| crystal | case | functional | average distance between the defect P atom and 2 neighboring C atoms [angstrom] |
|---|---|---|---|
| 4H-SiC | P–Ti defect pair (P$_{\mathrm{Si}}$–Ti$_{\mathrm{Si}}$), polytype 4H, defect charge 0, local symmetry C1 | HSE06 at r2SCAN's lattice | 1.783 |